optPBE-vdW gives tetragonal RhIr5Ti2 (I4/mmm) an E_f of -0.72 eV/atom.
PBEsol gives a neutral Hf vacancy (next to 3 C and 3 N) in Hf8C5N3 (R-3m) (32-atom cell) an electronic density of states near the Fermi level (within about 0.4 eV) of 0.141 states/eV per atom.
r²SCAN predicts that a Sn-on-Al substitution (Sn_{Al}) (15-fold site) in monoclinic Al8Ir2Ge (C2/m) (12.5% Sn substitution) has an electronic density of states near the Fermi level (within about 0.4 eV) of 0.188 states/eV per atom.
MACE-MPA-0 (machine-learned potential) gives cubic TaZrSrBaO6 (F-43m) a G_Hill of 38.94 GPa, an isotropic Young's modulus in the Voigt–Reuss–Hill (VRH) scheme of 107.6 GPa, a largest normal-mode wavenumber at the simulation cell's Brillouin-zone center of 680.8 cm^-1, a Poisson's ratio (Voigt–Reuss–Hill average) of 0.382, a polycrystalline longitudinal sound velocity of 5.456 km/s and a transverse elastic wave velocity in the polycrystal of 2.385 km/s.
r²SCAN predicts that a Fe-on-Mn substitution (Fe_{Mn}) in monoclinic MnZnY2O6 (C2/m) (1/4 substitution) has a ΔE_sub of 2.37 eV.
rev-vdW-DF2 gives the (100) surface plane of tetragonal Rh2YB2C (I4/mmm) (d_slab = 9.4 Å) (remark: doubtful: it includes the strain energy of another functional's geometry) a surface energy σ of 2.16 J m⁻².
r²SCAN predicts that the (100) surface plane of orthorhombic EuLiO2 (Pnma) (d_slab = 11.3 Å) has a net magnetic moment μ of 1.50 μ_B/atom.
MACE-MPA-0 (machine-learned potential) gives the (110) surface of CoPtCuAl5 (P4mm) (6.0 Å film) a surface energy σ of 1.20 J m⁻².
LDA predicts that the (110) surface plane of tetragonal ordered MgZr0.5Ti0.5 (P4mm) (d_slab = 4.2 Å) has a theoretical bandgap of 0.00 eV.
HSE12 gives the (110) surface plane of monoclinic AlGa2InSe6 (C2/c) (d_slab = 8.4 Å) a theoretical bandgap of 2.47 eV.
HSE06 predicts that monoclinic Pd5Te2 (C2/m) has an electronic density of states near the Fermi level (within about 0.4 eV) of 0.404 states/eV per atom.
PBEsol gives cubic SnInAg (F-43m) a mean atomic volume of 24.1 Å^3/atom.